- LaAuO3 (Ama2): revPBE0 theoretical direct band gap 4.314 eV, VRH shear modulus G 50.57 GPa, E_VRH 131.6 GPa, isotropic Poisson ratio (VRH) 0.301, isotropic aggregate V_P 4.622 km s⁻¹, S-wave velocity of the polycrystalline material 2.467 km s⁻¹
- RbKAuAs (Ama2, #40): hybrid DFT (HSE06) theoretical direct band gap 1.612 eV
- Ca2Cd2AsS2Cl (Imm2), on the lattice of Ca2Mg2AsS2Cl: OFR2 theoretical direct band gap 1.007 eV
- ZnGa₄P₄S (R3m, #160), constrained to the CdGa₄P₄S lattice: DD-PBE0 theoretical direct band gap 1.991 eV
- LiInS₂ (P3̄m1, #164): WC theoretical direct band gap 2.308 eV; vs expt.: LiInS2 (Pna21): band gap = 3.59 eV (298 K)
- BaAl₂Se₄ (I422, #97): DFT-PBEsol theoretical direct band gap 3.144 eV
- MgPb₅SSe₅ (P2/m, #10): hybrid DFT (HSE06) theoretical direct band gap 0.803 eV
- CaZr₂SeO₈ (Cmmm, #65): LAK theoretical direct band gap 2.640 eV
- Cu₂MgGeSe₄ (I4̄2m, #121), constrained to the Cu₂CdGeSe₄ lattice: DFT-PBEsol (remark: doubtful: the gap is so narrow that the bands may be crossed or inverted) theoretical direct band gap 0.043 eV
- Zn₅S₂SeTe₂ (R3m, #160), ε_[11̄00] = +1.5%, uniaxial: hybrid DFT (HSE06) theoretical direct band gap 1.238 eV, strain-induced change in total energy 1.262 meV atom⁻¹, applied uniaxial stress (σ > 0 for tension) 1.119 GPa
- MgCd₂HgS₄ (I4̄2m, #121), -0.5% isotropic strain within the (001) plane: PBEsol+D3(BJ) theoretical direct band gap 1.067 eV
- Cd₄SSe₂Te (I4̄2m, #121), constrained to the Hg₄SSe₂Te lattice: hybrid DFT (HSE06) theoretical direct band gap 1.467 eV
- Cd₂Mg₂SSe₃ (P3m1, #156): hybrid DFT (HSE06) theoretical direct band gap 2.279 eV
- Sr₂CdO₂ClBr (I4mm, #107), constrained to the Sr₂ZnO₂ClBr lattice: PBEsol+D3 theoretical direct band gap 1.930 eV
- thortveitite (Sc2Si2O7) (C2/m), -1.5% biaxial strain in the (100) plane: DFT-PBEsol theoretical direct band gap 4.746 eV
- Ca₃NAs (P6₃/mmc, #194): r²SCAN50 theoretical direct band gap 3.347 eV